Calculations on Pt2In3 intermetallic in P-3m1 with r2SCAN yield a density of 12.13 g cm⁻³, an energy relative to competing phases of 14 meV per atom, an E_coh of 4.31 eV atom⁻¹ and a N(EF) of 0.20 per eV per atom.

Calculations on Co2InSe2 in I4/mmm with r2SCAN+rVV10 yield a density of 6.54 g cm⁻³, an energy relative to competing phases of 217 meV per atom, an E_coh of 3.79 eV atom⁻¹ and a N(EF) of 0.49 per eV per atom.